DFT results

compound; symmetry; system; theory; remark; result; lab value
ordered In0.2Al0.8Sb; R3m; (11-20) face, d_slab = 8.9 Å; revPBE; -; ionization potential (IP) 4.59 eV; -
O6RuSr2Zr; C2/m; -; DFT-PBE; -; average volume per atom 13.2 Å³ per atom; -
WMo3STe7; Pm; neutral Te vacancy (site 4 of 7), 48-atom cell; PBE+D3(BJ); -; "mean outward relaxation of the nearest neighbours around the defect -0.083 Å; maximum host-atom displacement 0.193 Å"; -
chalcopyrite silver indium selenide; -; (110) face, d_slab = 8.6 Å; HSEsol; -; ionization potential (IP) 6.34 eV; -
ordered Sc0.6Al0.4N; R-3m; neutral Sc vacancy (site 1 of 2), 40-atom supercell, referenced to the pure elements; DFT (LDA); doubtful: it includes the strain energy of another functional's geometry; E_form 9.90 eV; -
RhTi; R-3m; (11-20) face, d_slab = 5.9 Å; vdW-DF-cx; doubtful: it includes the strain energy of another functional's geometry; surface energy per unit area 2.16 J m-2; -
C5Ta8; R-3m; -; MACE-MPA-0 (machine-learned potential); -; ΔEf -0.61 eV atom⁻¹; -
ordered Hg0.5Zn0.5S; P3m1; -; PBEsol+D3(BJ); -; electron effective mass m* 0.07 m₀; -
Rh3W; P63/mmc; neutral N at an interstitial site, 24-atom supercell at +1% equibiaxial strain parallel to (0001), Rh-rich growth conditions; PET-MAD-S 1.6 (machine-learned potential); -; E_form 1.46 eV; -
3R-molybdenum disulfide; R3m; -; DFT-HSE06; -; calculated minimum direct band gap 2.259 eV; -
SeTeW; P-6m2; -; r2SCAN+D3(BJ); -; "a-axis length 3.409 Å; cell length c 13.63 Å"; -
R-niobium pentoxide; -; (100) face, d_slab = 12.9 Å; DFT-PBEsol; -; ionization potential (IP) 5.90 eV; Nb2O5 (phase not stated): ionisation energy 7.79 eV
Pt2SSeTe2; Pm; -; DFT-PBE; -; density of states N(E) averaged over approximately EF ± 0.4 eV 0.293 states/eV per atom; -
P2S6Zr; P42/m; -; DFT-r2SCAN; -; calculated energy band gap 1.90 eV; -
CHfNNb; R3m; Zr at the Hf position, Zr doping level: 25%; DFT-r2SCAN; -; density of states N(E) averaged over approximately EF ± 0.4 eV 0.320 states/eV per atom; -
C49-titanium disilicide; -; (001) face, d_slab = 7.1 Å; DFT-PBEsol; -; WF 4.49 eV; TiSi2 (Fddd): work function 3.95 eV
FeMnO6Ti2; R3; Co at the Mn position, substituted fraction x = 1/4; DFT-r2SCAN; doubtful: it includes the strain energy of another functional's geometry; energy of substitution 1.80 eV; -
AlCd2Ga3Se8; C2; -; DFT-PBEsol; -; ΔEf -0.63 eV atom⁻¹; -
6H-ZnS; P63mc; Ag substituting for Zn (site 2 of 3), 1 in 18; DFT-r2SCAN; doubtful; "total spin magnetic moment of the cell 0.123 Bohr magnetons; max. atomic spin moment ms 0.022 Bohr magnetons"; -
ordered Ta0.5Nb0.5C; P-6m2; (11-20) face, d_slab = 5.6 Å; DFT-r2SCAN; -; density of states N(E) averaged over approximately EF ± 0.2 eV 0.239 states/eV per atom; -
Al3As3Ca2; P4mm; neutral Ca vacancy (next to 8 Al and 4 As), 32-atom supercell, referenced to the pure elements; DFT-PBEsol; -; E_form 1.54 eV; -
BiSb3Te6; Cm; atomically thin sheet, 2 ML; PBE+D3(BJ); -; ionization potential (IP) 4.72 eV; -
N3Ti2Zr; P-3m1; -; PET-OMat-S (machine-learned potential); -; average volume per atom 10.5 Å³ per atom; -
ordered MoSi0.5Ge0.5; P21; -; DFT-PBE; -; shortest nearest-neighbor distance 2.439 Å; -
2H-AgCoO2; P63/mmc; Mg substituting for Co, 1 in 8; DFT-PBEsol; -; "total spin magnetic moment of the cell 0.999 Bohr magnetons; max. atomic spin moment ms 0.229 Bohr magnetons"; -
CaCd2As2; P-3m1; neutral Cd-on-As antisite, 30-atom cell, from the pure elements; DFT-PBE; doubtful; E_form 2.44 eV; -
lithium indium oxide (LiInO2); I41/amd; (001) face, d_slab = 4.8 Å; DFT-PBE; -; "mean nearest-neighbour distance 2.166 Å; film thickness measured between the outermost atomic centers 2.431 Å; shortest nearest-neighbor distance 2.149 Å"; -
GaAl4As5; Imm2; neutral As vacancy (next to 4 Al), 30-atom cell; DFT-PBEsol; -; "mean outward relaxation of the nearest neighbours around the defect -0.295 Å; maximum host-atom displacement 0.421 Å"; -
ordered AlP0.6As0.4; Imm2; (100) face, d_slab = 5.9 Å; HSE06@PBE; -; calculated energy band gap 0.95 eV; -
ordered Mg0.5Cd0.5Se; I-42d; (110) face, d_slab = 8.5 Å; PBE+D3; -; calculated energy band gap 2.09 eV; -
La3Sc; Pm-3m; -; MACE-MPA-0 (machine-learned potential); -; "Voigt–Reuss–Hill shear modulus 19.52 GPa; Hill Young's modulus EH 48.68 GPa; frequency of the highest optical mode at Γ in the computed cell 135.9 1/cm; ΔE_mix vs. Fm-3m La and Fm-3m Sc 18.39 meV/atom; Poisson's ratio (Voigt–Reuss–Hill average) 0.247; speed of sound (longitudinal, polycrystalline) 3.203 km s⁻¹"; -
CsMn2P2; I4/mmm; (101) face, d_slab = 11.1 Å; DFT (LDA); -; WF 3.67 eV; -